{"formula": "YAgZn11", "sg": "C2/m", "xc": "DFT (r2SCAN)", "CIELAB lightness": 83, "CIELAB a* (+ red, − green)": 1, "colour coordinate b*": -3, "metric chroma C*ab": 3}
{"formula": "Ca2Ru5Ga9", "sg": "I4/mmm", "case": "99Ru Mössbauer spectrum", "xc": "DFT (r2SCAN)", "average isomer shift relative to Ru metal [mm/s]": -0.56}
{"formula": "LiSH·H2O", "sg": "C2/m", "xc": "r²SCAN+rVV10", "E_f [eV atom⁻¹]": -0.98}
{"formula": "SrPd2Al2", "sg": "P4/nmm", "xc": "DFT (r2SCAN)", "modulus of rigidity (G) [GPa]": 24.1, "Young modulus [GPa]": 66.2, "Poisson ratio (ν)": 0.37, "ρ_calc [g/cm³]": 5.87, "bulk modulus B [GPa]": 85.8, "A^U": 0.70}